Task: estimate the DFT (r2SCAN) result for a Ga atom (bonded to 4 O at 1.83 to 1.87 Å) in amorphous In-Ga-Zn-O (In:Ga:Zn = 1:1:4) (defect-free, quenched sample 2) (remark: such values missed their lab check; a learned potential made the glass).
Answer: C_Q (e²qQ/h) of ⁷¹Ga 14.7 MHz and EFG tensor asymmetry 0.28

Q: What does LAK on r2SCAN geometries give for a Ga atom (bonded to 5 O at 1.87 to 2.17 Å) in amorphous InGaZnO4 of low density (5.24 g/cm³) (defect-free, quenched sample 6) (remark: such values missed their lab check; a learned potential made the glass)?
A: The C_Q (e²qQ/h) of ⁷¹Ga is 5.7 MHz.

Q: What does DFT (r2SCAN) give for a Ga atom (bonded to 4 O; 3.48 Å from the defect) at interstitial H (charge -1; as H on metal; nearest metals Ga at 1.6 Å, Ga at 1.7 Å, Ga at 2.5 Å, Ga at 2.6 Å and Ga at 3.2 Å) in amorphous Ga2O3 (remark: such values missed their lab check; a learned potential made the glass; usually not the lowest form at this charge; the sign means little, as η is near 1)?
A: The C_Q (e²qQ/h) of ⁷¹Ga is -9.9 MHz and the EFG tensor asymmetry is 0.90.

Task: estimate the LAK on r2SCAN geometries result for a Ga atom (bonded to 4 O; 2.72 Å from the defect) at an O vacancy holding one H (charge +1; as H on metal; the missing O was bonded to 2 In and 1 Ga; nearest metals In at 2.0 Å, In at 2.1 Å, Ga at 2.8 Å, In at 3.1 Å and Ga at 3.2 Å) in a-InGaO (In:Ga = 2:1) (remark: such values missed their lab check; a learned potential made the glass; includes a lasting rearrangement of the glass).
Answer: C_Q (e²qQ/h) of ⁷¹Ga -20.2 MHz

Task: estimate the LAK on r2SCAN geometries result for a Ga atom (bonded to 4 O at 1.82 to 1.95 Å) in amorphous In-Ga-Zn-O (In:Ga:Zn = 1:1:2) (defect-free, quenched sample 1) (remark: such values missed their lab check; a learned potential made the glass).
Answer: C_Q (e²qQ/h) of ⁷¹Ga -21.1 MHz

Task: estimate the HSE06 on r2SCAN geometries result for a Ga atom (bonded to 4 O; 2.52 Å from the defect) at interstitial H (charge -1; as a hydroxyl; nearest metals Ga at 2.5 Å, Ga at 2.6 Å, Ga at 2.9 Å, Ga at 3.0 Å and Zn at 3.2 Å) in amorphous In-Ga-Zn-O (In:Ga:Zn = 1:2:1) (remark: such values missed their lab check; a learned potential made the glass; metals trap two of the electrons, and in HSE06 such forms are almost never as stable as charge +1).
Answer: C_Q (e²qQ/h) of ⁷¹Ga 17.6 MHz

Q: What does HSE06 on r2SCAN geometries give for a Ga atom (bonded to 5 O at 1.80 to 2.34 Å) in a-InGaO (In:Ga = 1:2) (defect-free, quenched sample 2) (remark: such values missed their lab check; a learned potential made the glass; the sign means little, as η is near 1)?
A: The C_Q (e²qQ/h) of ⁷¹Ga is -24.6 MHz.

Task: estimate the DFT (r2SCAN) result for a Ga atom (bonded to 4 O; 2.59 Å from the defect) at interstitial H (charge -1; as H on metal; nearest metals Ga at 1.6 Å, Ga at 1.9 Å, Ga at 2.6 Å, Zn at 2.7 Å and Zn at 3.2 Å) in a-GaZnO (Ga:Zn = 2:1) (remark: such values missed their lab check; a learned potential made the glass; usually not the lowest form at this charge).
Answer: C_Q (e²qQ/h) of ⁷¹Ga -13.3 MHz and EFG tensor asymmetry 0.37

Task: estimate the DFT (r2SCAN) result for a Ga atom (bonded to 5 O; to 4 O without the defect; 3.65 Å from the defect) at an O vacancy holding one H (charge +1; as H on metal; the missing O was bonded to 1 In, 1 Ga and 2 Zn; nearest metals In at 1.9 Å, Zn at 2.0 Å, Zn at 2.1 Å, Ga at 2.2 Å and Ga at 3.6 Å) in amorphous In-Ga-Zn-O (In:Ga:Zn = 2:1:1) (remark: such values missed their lab check; a learned potential made the glass).
Answer: C_Q (e²qQ/h) of ⁷¹Ga -9.3 MHz and EFG tensor asymmetry 0.84

Task: estimate the LAK on r2SCAN geometries result for a Ga atom (bonded to 5 O; 3.56 Å from the defect) at an O vacancy holding one H (charge -1; as H on metal; the missing O was bonded to 3 Ga; nearest metals Ga at 2.1 Å, Ga at 2.2 Å, Ga at 2.3 Å, Ga at 3.1 Å and Ga at 3.7 Å) in a-InGaO (In:Ga = 1:5) (remark: such values missed their lab check; a learned potential made the glass; metals trap two of the electrons, and in HSE06 such forms are almost never as stable as charge +1; includes a lasting rearrangement of the glass).
Answer: C_Q (e²qQ/h) of ⁷¹Ga 20.2 MHz

Task: estimate the LAK on r2SCAN geometries result for a Ga atom (bonded to 4 O; 3.19 Å from the defect) at an O vacancy holding one H (charge +1; as H on metal; the missing O was bonded to 2 Ga and 1 Zn; nearest metals Ga at 1.8 Å, Zn at 1.9 Å, Zn at 2.5 Å, Ga at 3.2 Å and Zn at 3.6 Å) in a-GaZnO (Ga:Zn = 1:2) (remark: such values missed their lab check; a learned potential made the glass; includes a lasting rearrangement of the glass).
Answer: C_Q (e²qQ/h) of ⁷¹Ga -25.3 MHz

Q: What does HSE06 on r2SCAN geometries give for a Ga atom (bonded to 4 O; 3.25 Å from the defect) at an O vacancy holding one H (charge -1; as H on metal; the missing O was bonded to 2 In and 1 Zn; nearest metals In at 2.0 Å, Zn at 2.3 Å, In at 2.5 Å, Ga at 2.8 Å and Ga at 3.4 Å) in amorphous In-Ga-Zn oxide (In:Ga:Zn = 3:2:1) (remark: such values missed their lab check; a learned potential made the glass; it may ionize in a larger cell; metals trap two of the electrons, and in HSE06 such forms are almost never as stable as charge +1)?
A: The C_Q (e²qQ/h) of ⁷¹Ga is -11.4 MHz.